Computed values

MoN [P63/mmc], W substituting for Mo (site 1 of 2), 25% W
functional: r2SCAN meta-GGA
D(E) averaged from about 0.4 eV below to about 0.4 eV above E_F: 0.356 states/eV per atom

hexagonal Nb5Si3 [P63/mcm, no. 193], neutral vacancy on the Nb sublattice (15-fold site), 32-site supercell, μ_Nb at the Nb-rich limit
functional: PET-OMAD-S (machine-learned potential)
E_f: 3.10 eV

trigonal TaNbC(11-20) slab [P3m1, no. 156], 7.8 Å thick film
functional: rev-vdW-DF2
D(E) averaged from about 0.2 eV below to about 0.2 eV above E_F: 0.610 states/eV per atom

monoclinic BiSb3S3Te3 [Cm, no. 8]
functional: PET-OMat-S+D3(BJ) (machine-learned potential)
lowest Γ-point phonon frequency excluding acoustic modes (imaginary reported as negative): 35.22 cm⁻¹